First-principles data

compound, symmetry, case, method, average nearest-neighbor distance [Å], average nearest-neighbor distance at the 6-coordinate S site [Å]
NaBiS2, R-3m, on the lattice of NaBiSe2, r2SCAN, 2.949, 3.001